Q: What does HSE06 on r2SCAN geometries give for InAlP2 (P-4m2) with Mg on 6.25% of the In sites (6.8×10²⁰ cm⁻³) (ordered alloy, periodic array of neutral dopants, at the undoped r2SCAN lattice, no spin-orbit coupling) (remark: not checked against measurements)?
A: The dopant scattering strength for holes 0.19 eV from the band edge at scattering vector 0.55 Å⁻¹, as rms matrix element times cell volume is 35 eV Å³.

Task: estimate the r2SCAN meta-GGA result for crystalline germanium (Fd-3m) with 6.8×10²⁰ cm⁻³ of zinc impurities occupying 1.56% of the lattice sites (periodic arrangement of neutral dopant atoms, undoped bulk r2SCAN cell dimensions, without spin-orbit coupling, E<sub>CBM</sub> evaluated at L) (remark: not checked against measurements).
Answer: dopant scattering strength for holes 0.38 eV from the band edge at scattering vector 0.55 Å⁻¹, as rms matrix element times cell volume 120 eV Å³

Q: What does TASK on r2SCAN geometries give for BAs (F-43m) with Mg on 6.25% of the B sites (2.3×10²¹ cm⁻³) (periodic array of neutral dopants, at the undoped r2SCAN lattice, no spin-orbit coupling) (remark: not checked against measurements)?
A: The dopant scattering strength for holes 0.52 eV from the band edge at scattering vector 0.93 Å⁻¹, as rms matrix element times cell volume is 150 eV Å³.